transition state of the gas-phase protolysis TaH3Cp2 + HCOOH → TaH3(HCOO)Cp + CpH, S = 0 pathway / ωB97X-D3(BJ) / breaking Ta–C bond length: 2.63 Å / Mayer bond order of the breaking Ta–C bond: 0.75 / breaking H–O bond length: 1.30 Å / Mayer bond order of the breaking H–O bond: 0.32 / forming Ta–O bond length: 2.10 Å / Mayer bond order of the forming Ta-O bond: 0.54
transition state of the gas-phase ligand exchange TaCp(CO)4 + AlCl3 → TaCl(CO)4 + AlCpCl2, singlet pathway, elementary step 1 of 2 / ωB97X-D3(BJ) / Ta-C bond length (bond that breaks during the reaction): 2.45 Å / Mayer bond order of the Ta–C bond broken in the reaction: 1.23 / Al-Cl bond length (bond that breaks during the reaction): 2.15 Å / Mayer bond order of the Al–Cl bond broken in the reaction: 0.95 / r(Ta–Cl) for the bond made in the reaction: 3.01 Å / Mayer bond order for the tantalum–chlorine bond established in the course of the reaction: 0.26